Simulation summary

At the LAK ΔSCF on r2SCAN geometries level, a Zn atom (with a share of the trapped electrons; neighbours O at 1.92, 2.09 and 2.09 Å; nearest metal Zn at 2.32 Å; 2.51 Å from the defect) at interstitial H (charge -1; as a hydroxyl; nearest metals Zn at 2.4 Å, Zn at 2.4 Å, Zn at 2.5 Å, Zn at 2.5 Å and Ga at 2.6 Å) in amorphous InGaZnO4 of low density (4.75 g/cm³) (remark: not checked against measurements; a learned potential made the glass; it may ionize in a larger cell; metals trap two of the electrons, and in HSE06 such forms are almost never as stable as charge +1; without the cell's charged background, about 0.2 eV higher per unit of positive charge) shows a core-level Zn 2p binding-energy shift (relative to its element's mean in the defect-free film) of -0.44 eV.
At the r2SCAN ΔSCF level, a Zn atom (with a share of the trapped electrons; neighbours O at 2.01, 2.02 and 2.11 Å; nearest metal Zn at 2.54 Å; 2.5 Å from the defect) at an O vacancy holding one H (charge -1; as H on metal; the missing O was bonded to 1 In and 3 Zn; nearest metals Zn at 1.8 Å, Zn at 2.2 Å, In at 2.3 Å, Zn at 2.5 Å and Zn at 3.1 Å) in amorphous In-Zn mixed oxide with a molar In-to-Zn ratio of 1:5 (remark: not checked against measurements; a learned potential made the glass; it may ionize in a larger cell; metals trap two of the electrons, and in HSE06 such forms are almost never as stable as charge +1; without the cell's charged background, about 0.2 eV higher per unit of positive charge) shows a core-level Zn 2p binding-energy shift (relative to its element's mean in the defect-free film) of -0.02 eV.
According to LAK ΔSCF on r2SCAN geometries, a Zn atom (neighbours O at 1.96, 2.00 and 2.12 Å; H at 1.57 Å; nearest metal Zn at 2.73 Å; 1.57 Å from the defect) at an O vacancy holding two H (charge 0; as two H on metals; the missing O was bonded to 1 Ga and 3 Zn; nearest metals Zn at 2.0 Å, Zn at 2.1 Å, Ga at 2.6 Å, Zn at 2.8 Å and Zn at 3.3 Å) in amorphous In-Ga-Zn oxide (In:Ga:Zn = 1:3:6) (remark: not checked against measurements; a learned potential made the glass) has a core-level Zn 2p binding-energy shift (relative to its element's mean in the defect-free film) of 0.76 eV.
According to HSE06 ΔSCF on r2SCAN geometries, a Zn atom (neighbours O at 2.02, 2.02, 2.03, 2.14 and 2.33 Å; nearest metal Zn at 2.83 Å) in non-crystalline In–Ga–Zn oxide with [In]:[Ga]:[Zn] = 1:1:4 (defect-free, quenched sample 1) (remark: not checked against measurements; a learned potential made the glass) has a core-level Zn 2p binding-energy shift (relative to its element's mean in the defect-free film) of 0.07 eV.